Computed values

Compound  Space group  Case  Method  Remark  Result
K₂Pt intermetallic  Fm-3m  -  r2SCAN+SOC  The undoped crystal's own electrons and holes change the coefficient by 10 μV/K or more up to 10¹⁸ per cm³ at 600 K and up to 10²⁰ at 900 K, and the second set's often at heavier doping and lower temperature too. Those values, of which some even have their sign reversed, hang on the gap, and on giving electrons and holes the same relaxation time. HSE06 gives these bands a gap of 1.79 eV; The holes are so heavy that they may hop rather than move in bands, which the calculation assumes  Seebeck coefficient α at 900 K without doping -647 μV/K
SrCaCoF6  P-31c  -  r2SCAN+U  without LO-TO splitting  ω_max(Γ) 458 cm-1
NdCoC2  Cc  -  r²SCAN  -  average volume per atom 12.9 A^3/atom
Sc(NH3)Cl3  P-1  holes  r2SCAN+SOC  -  thermopower S with 1e+18 carriers/cm³ at 600 K 730 μV/K; thermopower S with 1e+19 carriers/cm³ at 600 K 532 μV/K; thermopower S with 1e+20 carriers/cm³ at 600 K 335 μV/K; thermopower S with 1e+21 carriers/cm³ at 600 K 154 μV/K
Sr6GaN5  P63/mcm  Ga 2p core level, reference: gallium, in space group 64  r²SCAN  -  EB referred to the valence-band maximum (VBM) 1115.82 eV; core-level binding energy shift -0.58 eV; initial-state shift -1.66 eV; final-state part of the XPS binding energy shift 1.07 eV
Ba₃Fe₂WO₉ (barium iron tungsten oxide)  P6₃mc  temperature: 600 K  r2SCAN+U  -  frequency at 50% cumulative lattice thermal conductivity 52 cm-1; frequency at 90% cumulative lattice thermal conductivity 183 cm-1
chalcopyrite Ga₀.₅Al₀.₅N  -  electron carriers  r2SCAN+SOC  -  thermopower S with 1e+18 carriers/cm³ at 600 K -412 μV/K; thermopower S with 1e+19 carriers/cm³ at 600 K -221 μV/K; thermopower S with 1e+20 carriers/cm³ at 600 K -78 μV/K
Ge2OF5  C2/m  holes  HSE06+SOC  -  thermopower S with 1e+18 carriers/cm³ at 900 K 789 μV/K; thermopower S with 1e+19 carriers/cm³ at 900 K 591 μV/K; thermopower S with 1e+20 carriers/cm³ at 900 K 392 μV/K; thermopower S with 1e+21 carriers/cm³ at 900 K 191 μV/K